According to PBE+D3, CuPt-ordered Ga$_{0.5}$Al$_{0.5}$As has a theoretical smallest direct gap of 0.751 eV.